* breaking of the Si-N bond by HF2⁻(aq) in SiN_x modeled as the cluster Si(NHSiH3)(NH2)2-NH2, 3 added explicit waters, c(etchant) = 1 mol/L, along the associative path: ωB97M-V/SMD//B3LYP-D4 (remark: this method missed its lab check; ωB97M-V's Si-N barriers are far below those from measured etch rates) gas-phase electronic part of the Gibbs energy barrier at 25 °C -16.9 kJ/mol, continuum solvation part of the Gibbs energy barrier at 25 °C -32.8 kJ/mol, zero-point part of the Gibbs energy barrier at 25 °C 22.2 kJ/mol, thermal enthalpy part of the Gibbs energy barrier at 25 °C -1.8 kJ/mol, entropic (-TΔS) part of the Gibbs energy barrier at 25 °C 56.7 kJ/mol
* single aluminum adatom on suspended monolayer GaSe without defects, adatom binding site, substrate supercell of 64 atoms: r2SCAN+rVV10 highest filled level relative to the vacuum (on the atom's side) -3.92 eV, lowest empty level relative to the vacuum (on the atom's side) -3.52 eV
* amorphous InGaZnO4 (cooled at 270 K/ps), O atom (bonded to 2 In and 1 Ga; 3.63 Å from the defect) at an O vacancy holding one H (charge +1; as H on metal; the missing O was bonded to 2 In and 2 Ga; nearest metals Ga at 1.8 Å, In at 2.1 Å, Ga at 2.3 Å, In at 2.5 Å and In at 3.6 Å): LAK on r2SCAN geometries (remark: such values missed their lab check; a learned potential made the glass) quadrupole coupling C_Q of ¹⁷O 4.71 MHz
* N2O on Si(100)-(2×1) with each dimer atom capped by a single H, intact molecule, surface coverage 0.85 nm^-2: r2SCAN+rVV10 (remark: not checked against measurements; at best metastable, as a reacted form is lower in r2SCAN+rVV10) adsorption energy (negative if bound) -0.18 eV
* InAs, Sc replacing In (Sc(In)), electrically neutral: r2SCAN + T-matrix and Boltzmann transport (remark: this method missed its lab check; the host's gap nearly or wholly closes in this functional) threshold defect concentration (lowering the lattice thermal conductivity at 300 K by 10%) 1.4e+19 cm⁻³, threshold defect concentration (lowering the lattice thermal conductivity at 300 K by 50%) 2.2e+20 cm⁻³
* Ir(111), with a quarter layer of O in fcc hollows (2×2), surface Ir atom (bonded to 9 Ir, and to N of the adsorbate; 1.3 Å below the adsorbate-free surface's top heavy atom) beside intact adsorbed pyrrole, coverage 0.98 per nm²: RPBE ΔSCF on r2SCAN+rVV10 geometries (remark: its lab check passed, but had no case like this; a bond of the surface opens) core-level Ir 4f7/2 binding energy (from the Fermi level, calibrated to one measured line) 60.83 eV, core-level Ir 4f7/2 binding-energy shift (relative to the substrate's own line) 0.02 eV
* CuAl2 (No. 140), B in an interstitial position (B(i)), B2H6/H2 atmosphere at 1 bar per gas, in the absence of compound formation: DFT-r2SCAN (remark: not checked against measurements) log10 of the solubility in B atoms per host atom (100 °C) -8.5, log10 of the solubility in B atoms per host atom (400 °C) -2.3
* Ru (No. 194), (0001) cleavage through a layer of substitutional Al on Ru sites, 3.95 Al atoms/nm² (1 per 4 primitive surface cells), charge-neutral supercell, cleaved between atomic layers 2.13 Å apart: PBEsol on rescaled r2SCAN geometries (remark: not checked against measurements; may be of another magnetic state) change in the rigid work of separation per Al atom (from the pure crystal's) -0.99 eV, peak traction (in rigid separation, estimated at r2SCAN's peak opening) 38.3 GPa, relative change in the peak traction (from the pure crystal's, estimated at r2SCAN's peak opening) -9.1 %